amorphous Sr0.9Tb0.1O1.05 on GaN was studied in r²SCAN with hybrid band edges (remark: a learned potential made the glass; this method failed a lab check: barrier for electrons; 4f levels left out), where its electron barrier equals 1.541 eV.

I41/amd YSi2(001) on Fd-3m La2Sn2O7(100) was studied in r²SCAN+rVV10 with HSE06 band edges (remark: this method failed a lab check: a barrier's change between two metals on one substrate), where its electron barrier equals 0.72 eV and its hole barrier equals 3.72 eV.

4H-SiC covered by Ti₀.₇Ga₀.₃O₁.₈₅ was studied in r²SCAN with hybrid band edges (remark: a learned potential made the glass; this method failed a lab check: barrier for electrons), where its electron barrier equals -0.134 eV.

the Zr₃Au/InGaP₂ (110) contact was studied in r²SCAN with HSE06 band edges (remark: this method failed its lab check), where its electron barrier equals 0.42 eV and its hole barrier equals 1.32 eV.

Within r²SCAN+rVV10 with HSE06 band edges, the nickel (111)/1L bismuth oxyiodide contact (remark: this method failed a lab check: a barrier's change between two contacts, against spectra) is found to have an electron barrier of -0.659 eV.

a zirconium (0001) (P6₃/mmc)/zinc monoarsenide (001) (Pbca) stack was studied in r²SCAN+rVV10 with HSE06 band edges (remark: this method failed a lab check: a barrier's change between two metals on one substrate), where its electron barrier equals 0.63 eV and its hole barrier equals 0.28 eV.

a Cu₃Au (110) (Pm-3m)/InGaSb₂ (100) (P-4m2) [zincblende (110)] stack was studied in r²SCAN+rVV10 with HSE06 band edges (remark: this method failed a lab check: a barrier's change between two metals on one substrate), where its electron barrier equals -0.13 eV and its hole barrier equals 0.22 eV.

a copper (111) (Fm-3m)/beryllium fluoride (10-10) (P3₁21) stack was studied in r²SCAN+rVV10 with HSE06 band edges (remark: this method failed a lab check: a barrier's change between two metals on one substrate), where its electron barrier equals 4.01 eV and its hole barrier equals 7.05 eV.

rhenium (0001) bonded to silica (111) (α-cristobalite structure) was studied in r²SCAN+rVV10 with HSE06 band edges, where its electron barrier equals 2.96 eV.

Within r²SCAN with hybrid band edges, amorphous Ti0.8Hf0.2O2 on monolayer WS2 (remark: a learned potential made the glass; this method failed its lab check) is found to have an electron barrier of 0.119 eV.

I-4 Ni3P(110) on Pbca PdSe2(001) was studied in r²SCAN+rVV10 with HSE06 band edges (remark: this method failed a lab check: a barrier's change between two metals on one substrate), where its electron barrier equals 0.25 eV.

Within r²SCAN with HSE06 band edges, the WIr₃/InGaAs₂ (110) contact (remark: this method failed its lab check) is found to have an electron barrier of -0.41 eV.

a zirconium (0001) (P6₃/mmc)/bismuth oxychloride (001) (P4/nmm) stack was studied in r²SCAN+rVV10 with HSE06 band edges (remark: this method failed a lab check: a barrier's change between two metals on one substrate), where its electron barrier equals 1.40 eV.

Within r²SCAN with HSE06 band edges, the PdSn₄/aluminum phosphide (001) contact (remark: this method failed its lab check) is found to have an electron barrier of 0.53 eV and a hole barrier of 1.72 eV.

monolayer Bi2Se3 on TiS2 was studied in r²SCAN+rVV10 with HSE06 band edges (remark: this method failed a lab check: a barrier's change between two contacts, against spectra), where its electron barrier equals 0.269 eV.

Within r²SCAN+rVV10 with HSE06 band edges, a Zr₅Te₆ (10-11) (P-3m1)/platinum diarsenide (100) (Pa-3) stack (remark: this method failed a lab check: a barrier's change between two metals on one substrate) is found to have an electron barrier of 0.25 eV and a hole barrier of 0.39 eV.

Within r²SCAN+rVV10 with HSE06 band edges, a dimolybdenum carbide (010) (Pbcn)/barium disilicate (100) (Pnma) stack (remark: this method failed a lab check: a barrier's change between two metals on one substrate) is found to have an electron barrier of 1.07 eV and a hole barrier of 5.60 eV.

the titanium ditelluride/1L bismuth telluride contact was studied in r²SCAN+rVV10 with HSE06 band edges (remark: this method failed a lab check: a barrier's change between two contacts, against spectra), where its electron barrier equals -0.212 eV and its hole barrier equals 0.65 eV.

the chromium monosilicide/β-Ga₂O₃ (100) contact was studied in r²SCAN with HSE06 band edges (remark: this method failed its lab check), where its electron barrier equals 0.86 eV and its hole barrier equals 3.33 eV.

Within r²SCAN+rVV10 with HSE06 band edges, a tantalum disulfide (0001) (P6₃/mmc)/zinc monoantimonide (001) (Pbca) stack (remark: this method failed a lab check: a barrier's change between two metals on one substrate) is found to have an electron barrier of 0.47 eV and a hole barrier of 0.11 eV.

iridium (111) bonded to lithium tantalate (11−20) (lithium niobate type) was studied in r²SCAN+rVV10 with HSE06 band edges, where its electron barrier equals 2.06 eV.

Fm-3m Ag(111) on Pbcn BiVO4(001) was studied in r²SCAN+rVV10 with HSE06 band edges (remark: this method failed a lab check: a barrier's change between two metals on one substrate), where its electron barrier equals 0.26 eV.

Within r²SCAN with hybrid band edges, amorphous Ti0.8Si0.2O2 on SiGe (remark: a learned potential made the glass; this method failed its lab check) is found to have an electron barrier of 0.961 eV.

Within r²SCAN with HSE06 band edges, the gadolinium/Ga₂AsP (001) contact (remark: this method failed a lab check: a barrier's change between two contacts on one III–V crystal; this method failed a lab check: a barrier's change between two nitrides or other such compounds on Si or Ge; 4f levels left out) is found to have an electron barrier of 0.71 eV.